DFT results

compound; symmetry; case; theory; min. optical phonon freq. at Γ (imag. as negative) [1/cm]
CsSrH3; Pm-3m; +2% [001] uniaxial strain; r²SCAN; 65.20
NbRh2Co; P4/mmm; -; r²SCAN; 151.2
PtAg3Ga4; R3; -; SevenNet-l3i5 (machine-learned potential); 38.96
TaWIrCo5; Amm2; -; GGA-PBEsol; 101.9
GaBN2; R3m; -; PET-OMAD-S (machine-learned potential); 260.7
Hf3Si4C2Ge5; R3m; -; PET-OMAD-S (machine-learned potential); 11.09
silver hexachlororhenate; Fm-3m; -; MACE-MPA-0 (machine-learned potential); -113.7
Ti2V2CN3; Cmmm; -; MACE-MPA-0 (machine-learned potential); 141.1